Computed values

Calculations on triclinic CuMn2(PO4)2 (P-1) (temperature: 300) with Boltzmann equation in PET-OMat, on a structure that the potential relaxed and DFT didn't yield a mean width of the phonons, as a share of their frequency, at 300 K by the Boltzmann equation in a learned potential of 2.04 %, a share of the lattice thermal conductivity that is tunnelling between modes at 300 K by the Boltzmann equation in a learned potential of 4.17 %, a share of the heat-carrying phonons' scattering that is by four-phonon collisions at 300 K by the Boltzmann equation in a learned potential of 7.4 % and a free path beyond which half of the heat is carried at 300 K by the Boltzmann equation in a learned potential of 31.9 nm.

Calculations on TiV2O4 (Fd-3m) (temperature: 300) with Boltzmann equation in PET-OMat, on a structure that the potential relaxed and DFT didn't yield a mean width of the phonons, as a share of their frequency, at 300 K by the Boltzmann equation in a learned potential of 0.74 %, a share of the lattice thermal conductivity that is tunnelling between modes at 300 K by the Boltzmann equation in a learned potential of 2.43 %, a share of the heat-carrying phonons' scattering that is by four-phonon collisions at 300 K by the Boltzmann equation in a learned potential of 3.9 % and a free path beyond which half of the heat is carried at 300 K by the Boltzmann equation in a learned potential of 60.9 nm.

With Boltzmann equation in PET-OMat, on a structure that the potential relaxed and DFT didn't, we obtain for orthorhombic CuMnVO4 (copper manganese vanadium oxide) (Cmcm) (temperature: 300) a mean width of the phonons, as a share of their frequency, at 300 K by the Boltzmann equation in a learned potential of 26.19 %.

With Boltzmann equation in PET-OMat, on a structure that the potential relaxed and DFT didn't, we obtain for trigonal MnAs2O6 (P-31m) (temperature: 300) a mean width of the phonons, as a share of their frequency, at 300 K by the Boltzmann equation in a learned potential of 1.26 %, a share of the lattice thermal conductivity that is tunnelling between modes at 300 K by the Boltzmann equation in a learned potential of 3.75 %, a share of the heat-carrying phonons' scattering that is by four-phonon collisions at 300 K by the Boltzmann equation in a learned potential of 6.5 % and a free path beyond which half of the heat is carried at 300 K by the Boltzmann equation in a learned potential of 25.3 nm.

With Boltzmann equation in PET-OMat, on a structure that the potential relaxed and DFT didn't, we obtain for monoclinic Cd2Mn3O8 (cadmium manganese oxide) (C2/m) (temperature: 300) a mean width of the phonons, as a share of their frequency, at 300 K by the Boltzmann equation in a learned potential of 1.30 %, a share of the lattice thermal conductivity that is tunnelling between modes at 300 K by the Boltzmann equation in a learned potential of 4.00 %, a share of the heat-carrying phonons' scattering that is by four-phonon collisions at 300 K by the Boltzmann equation in a learned potential of 5.0 % and a free path beyond which half of the heat is carried at 300 K by the Boltzmann equation in a learned potential of 45.1 nm.

With Boltzmann equation in PET-OMat, on a structure that the potential relaxed and DFT didn't, we obtain for hexagonal Ba5Pa3O12 (barium protactinium oxide) (P-62m) (temperature: 300, grain: 20) a mean width of the phonons, as a share of their frequency, at 300 K by the Boltzmann equation in a learned potential of 3.37 %, a share of the lattice thermal conductivity that is tunnelling between modes at 300 K by the Boltzmann equation in a learned potential of 11.64 %, a share of the heat-carrying phonons' scattering that is by four-phonon collisions at 300 K by the Boltzmann equation in a learned potential of 4.7 % and a free path beyond which half of the heat is carried at 300 K by the Boltzmann equation in a learned potential of 13.4 nm.

With Boltzmann equation in PET-OMat, on a structure that the potential relaxed and DFT didn't, we obtain for monoclinic CrSb2S4Br (C2/m) (temperature: 300) a mean width of the phonons, as a share of their frequency, at 300 K by the Boltzmann equation in a learned potential of 3.11 %, a share of the lattice thermal conductivity that is tunnelling between modes at 300 K by the Boltzmann equation in a learned potential of 9.47 %, a share of the heat-carrying phonons' scattering that is by four-phonon collisions at 300 K by the Boltzmann equation in a learned potential of 18.0 % and a free path beyond which half of the heat is carried at 300 K by the Boltzmann equation in a learned potential of 5.7 nm.

Calculations on monoclinic SbSe2 (C2/m) (temperature: 300) with Boltzmann equation in PET-MAD, on a structure that the potential relaxed and DFT didn't yield a mean width of the phonons, as a share of their frequency, at 300 K by the Boltzmann equation in a learned potential of 9.00 %.

Calculations on Bi6NpO12 (R-3) (temperature: 300, grain: 50) with Boltzmann equation in PET-OMat, on a structure that the potential relaxed and DFT didn't yield a mean width of the phonons, as a share of their frequency, at 300 K by the Boltzmann equation in a learned potential of 6.84 %, a share of the lattice thermal conductivity that is tunnelling between modes at 300 K by the Boltzmann equation in a learned potential of 37.14 %, a share of the heat-carrying phonons' scattering that is by four-phonon collisions at 300 K by the Boltzmann equation in a learned potential of 17.0 % and a free path beyond which half of the heat is carried at 300 K by the Boltzmann equation in a learned potential of 10.9 nm.

Calculations on monoclinic EuGd2Te4 (europium gadolinium telluride) (P2/m) (temperature: 300) with Boltzmann equation in PET-OMat, on a structure that the potential relaxed and DFT didn't yield a mean width of the phonons, as a share of their frequency, at 300 K by the Boltzmann equation in a learned potential of 1.42 %, a share of the lattice thermal conductivity that is tunnelling between modes at 300 K by the Boltzmann equation in a learned potential of 4.08 %, a share of the heat-carrying phonons' scattering that is by four-phonon collisions at 300 K by the Boltzmann equation in a learned potential of 10.8 % and a free path beyond which half of the heat is carried at 300 K by the Boltzmann equation in a learned potential of 16.1 nm.

Calculations on α-manganese(II) molybdate (temperature: 300) with Boltzmann equation in PET-OMat, on a structure that the potential relaxed and DFT didn't yield a mean width of the phonons, as a share of their frequency, at 300 K by the Boltzmann equation in a learned potential of 7.26 %, a share of the lattice thermal conductivity that is tunnelling between modes at 300 K by the Boltzmann equation in a learned potential of 34.68 %, a share of the heat-carrying phonons' scattering that is by four-phonon collisions at 300 K by the Boltzmann equation in a learned potential of 26.7 % and a free path beyond which half of the heat is carried at 300 K by the Boltzmann equation in a learned potential of 8.6 nm.

With Boltzmann equation in PET-OMat, on a structure that the potential relaxed and DFT didn't, we obtain for monoclinic CuCo2(PO4)2 (P21/c) (temperature: 300) a mean width of the phonons, as a share of their frequency, at 300 K by the Boltzmann equation in a learned potential of 3.64 %, a share of the lattice thermal conductivity that is tunnelling between modes at 300 K by the Boltzmann equation in a learned potential of 18.04 %, a share of the heat-carrying phonons' scattering that is by four-phonon collisions at 300 K by the Boltzmann equation in a learned potential of 17.8 % and a free path beyond which half of the heat is carried at 300 K by the Boltzmann equation in a learned potential of 12.8 nm.